Formula & Symmetry & Case & Method & Remark & Result \\
\hline
bare (001) surface of the monoclinic polymorph of WO₃ & - & ordered monolayer of the phosphonic acid C11H23O3P (R-PO(OH)2 → RPO3H* + H*, R = undec-10-enyl, H* on a surface anion), packing density 1.84 molecules/nm², 1 per supercell & rev-vdW-DF2 & this kind of calculation missed its lab check; such tilts were far too large; protons moved, so the layer isn't quite the equation's product & tail tilt angle θ from the surface normal 69 deg \\
Si-substituted wurtzite AlN (cation-site fraction 6.25%) with compensating cation vacancies (cation-site fraction 2.08%) & - & uniform switching path through layered-hexagonal, (0001) film, ε_biax = +1%, one quasirandom Al₄₄Si₃N₄₈ cell & DFT-PBEsol & the same calculation in r2SCAN+rVV10 missed its lab check; real films switch at far lower fields & intrinsic coercive field from the maximum slope of the switching path, forward 29.5 MV/cm; intrinsic coercive field from max. dE/dP along the path, backward switching 29.5 MV/cm \\
chlorine-passivated Si₀.₅Ge₀.₅(100)-2×1 surface with a single Cl bonded to every dimer atom & - & etch step (*Ge)(*Si)(*SiCl)GeCl + H(g) → (*Si)(*SiCl)GeHCl + *Ge• (H• breaking the Ge-Ge back bond), at a site with one Ge that starts bonded to Cl at 2.16, Si at 2.40, Si at 2.47 and Ge at 2.44 Å, whose 2.44 Å bond breaks, 1.22 nm² cell & HSE06-D3(BJ)//r2SCAN+rVV10 with a ωB97M-V cluster correction & not checked against measurements; one random arrangement of the alloy & energy of the product state with respect to the non-interacting reactants -0.89 eV \\
metallic rhodium & Fm3̄m, No. 225 & random distribution of Ti on the Rh sublattice, 2.9 defects per 100 lattice sites, static lattice, directionally averaged & PBEsol + Kubo-Greenwood & - & residual (zero-temperature) resistivity 8.0 μΩ-cm; concentration-normalised residual resistivity of the defects 2.8 μΩ cm per % of sites \\
hydroxyl-terminated monoclinic HfO₂(1̄11) with 2.3 terminal and 2.3 bridged OH per nm² & - & band of the bend of OH bonded to two Hf (the higher in wavenumber of 2 such; one mode per cell) at the reacting site before the step O-H* + AlEt3 → O-AlEt2* + C2H6, computational cell 1.3 nm² in area & DFT-PBEsol & such values missed their lab check in r2SCAN+rVV10 & harmonic frequency 1146 cm^-1 \\
initially bare GaAs(110) surface at HBr coverage of 8.9 nm⁻² & - & reaction HBr(g) → HBr(surface, split or whole), periodic surface cell, 1.35 nm² in area & HSE06//r2SCAN+rVV10 & r2SCAN+rVV10 missed its lab check on metals; a rebuilt layer, which a real surface needn't reach & coverage-averaged reaction energy, 0 → this coverage -0.85 eV; coverage-averaged reaction energy, 6.7 nm⁻² → this coverage -0.55 eV \\
gaseous YCp2(SH) & - & name: bis(cyclopentadienyl)(sulfanyl)yttrium & G0W0@ωB97X-D3(BJ)//ωB97X-D3(BJ) & not checked against measurements & ionisation energy of occupied level 13, counted from the highest, degenerate levels grouped 20.5 eV; ionisation energy of occupied level 14, counted from the highest, degenerate levels grouped 22.6 eV; ionisation energy of occupied level 15, counted from the highest, degenerate levels grouped 26.8 eV; ionisation energy of occupied level 16, counted from the highest, degenerate levels grouped 31.8 eV \\
an extra Hf atom in hydrogenated amorphous silicon nitride (SiN:H) with 20% H & - & charge +1, Fermi level at mid-gap, mean over cells' lowest sites & PBEsol on r2SCAN geometries & not checked against measurements; the glass is a bond-switching model; charge or spin leaves the guest in some cells; the glass settled further in some cells & heat of solution relative to bulk Hf 0.88 eV; dissolution energy with respect to a free Hf atom -6.18 eV \\
corundum (aluminium oxide) & - & Pt_Al, orientationally averaged, 1×10²⁰ cm⁻³ defects in the -3 charge state, Pt displaced from the lattice site on relaxation, without phonon–carrier scattering & PBEsol (partly with r2SCAN force constants) + T-matrix and Boltzmann transport & the same calculation in r2SCAN missed its lab check on dopants that give free carriers; the defect's scattering is probably a little low; may not be converged in the phonon mesh & κph at T = 200 K 25.0 W m⁻¹ K⁻¹; κph at T = 400 K 15.3 W m⁻¹ K⁻¹; κph at T = 600 K 11.4 W m⁻¹ K⁻¹ \\
monoclinic zirconium oxide & - & N_O-La_Zr complex, charge -1, spin 1/2, on the O site with 4 Zr at a mean 2.21 Å, about C1 symmetry, nucleus: Zr with 6 O at 2.06 to 2.26 Å and 1 N at 2.28 Å, 2.28 Å from the atom with the most spin & DFT-HSE06 & this charge is never the stable one; the isotropic part is numerically unsure by about 3 MHz; the isotropic part lacks core polarization & ⁹¹Zr hyperfine interaction tensor eigenvalue closest to zero 9.29 MHz; ⁹¹Zr principal hyperfine coupling constant of intermediate magnitude 9.92 MHz; A(⁹¹Zr) principal value (largest in magnitude) 11.9 MHz \\
the aqueous reaction SiF2(NHSiH3)2 + H2O2 → SiH3(NH2) + SiF2(OOH)(NHSiH3) & - & undissociated molecules at 1 mol/L in pure water, no explicit solvent & PBE0-D3(BJ)/SMD//B3LYP-D4 & checked against only a few measurements & Gibbs free energy change for the reaction at 25 °C 3.6 kJ mol⁻¹ \\
Si(111) with one H bonded to every outermost Si atom & - & etch step (*Si)SiHF2 + H(g) → *Si• + SiH2F2(g) (H• breaking the last Si-Si back bond), periodic surface cell, 1.15 nm² in area & r2SCAN+rVV10 & not checked against measurements & energy of the separated products relative to the separated reactants -1.07 eV; energy of the adsorbed products relative to the separated reactants, before desorption -1.26 eV; desorption energy of the product molecule 0.20 eV \\